Simulation summary

At the rev-vdW-DF2 level, SiH2I2 adsorbed on Co/Si-terminated CoSi(100) precovered with 2.6 acac per nm² (1.56 nm² cell, acac: acetylacetonate) (remark: it may split as it lands) shows a shortest interfacial I–Co bond, adsorbate I to surface Co of 2.58 angstrom, a shortest interfacial Si–Co bond, adsorbate Si to surface Co of 2.21 angstrom, a shortest Si(adsorbate)–Si(surface) bond length of 2.74 angstrom, a shortest interfacial H–Co bond, adsorbate H to surface Co of 1.55 angstrom, a longest I-Si bond length in the adsorbate of 2.71 angstrom and a longest Si-H bond length in the adsorbate of 1.82 angstrom.